DFT results

| compound | system | theory | lowest Wiberg bond order from Cd to the ligand's amine N | highest Wiberg bond order from Cd to the ligand's amine N | Wiberg bond order from Cd to hydroxide | lowest Wiberg bond order from Cd to water | highest Wiberg bond order from Cd to water |
|---|---|---|---|---|---|---|---|
| monocation [Cd(C2H8N2)(OH)(H2O)2]⁺ in water solution | distorted trigonal bipyramidal, singlet, ligand bound by 2 amine N; ligand, in any protonation state: ethylenediamine | ωB97M-V/SMD//B3LYP-D4 with no outer waters | 0.15 | 0.17 | 0.27 | 0.06 | 0.07 |